1. shorted metal-ferroelectric-metal structure of Pca2_1 ZrO2(001) with W(110) as top and bottom electrodes, 8 cation planes thick, bcc W strained to fit the film, abrupt single-domain model, polarization counted from cubic fluorite, polarized from bottom to top, with one O moved from the film's outermost layer into the electrode at the bottom interface, one per 80 Å², neutral cell, planes counted from the interface that the polarization points away from: r²SCAN+rVV10 (remark: not checked against measurements) defect-induced Δ(E_band − E_F) in cation plane 7 0.01 eV, defect-induced Δ(E_band − E_F) in cation plane 8 0.00 eV